First-principles data

Mg2O(OH)2 (P-3m1) by r²SCAN+D3 => volume 8 Å³/atom
TiCo$_2$Zn (Fm$\bar{3}$m) by DFT (PBE) => bulk modulus 182 GPa
KMoF$_4$ (P2$_1$/c) by r²SCAN+U (remark: the magnetic order is undecided) => magnetic moment 0.0 μB/atom
Li$_2$Ca (P4/mmm) by r2SCAN meta-GGA => density 1.03 g/cm³, energy above competing phases 77 meV/atom, cohesive energy 1.69 eV/atom, states at Fermi level 0.66 per eV per atom